Computed values

crystal  case  functional  remark  ionization potential (IP) [eV]
MnLa2Se2Te2  freestanding sheet  vdW-DF2  -  6.15
HfZrS2Se2  freestanding sheet, +3% biaxial strain in its plane  optB88-vdW  doubtful  6.36
GeSb2Se4  sheet  PW91  doubtful  4.89
WMoTe4  sheet  HSE03  -  5.00
PtSe2  sheet  PBE  -  5.72
ordered Hf0.75Zr0.25Se2  freestanding sheet  PBE  -  5.59
HfNBr  freestanding sheet  SCAN  -  6.57
CdSeMoO6  freestanding sheet  revTPSS  -  8.49
MgNiClBr3  freestanding sheet  PBEsol  -  6.16
SnSSe  sheet, -1.5% uniaxial strain in its plane, at right angles to a shortest lattice vector  PBEsol+D3(BJ)  doubtful  6.30
MnBiSbTe4  freestanding sheet  PBEsol  -  4.50
InGaTe2  sheet  LDA  doubtful  5.48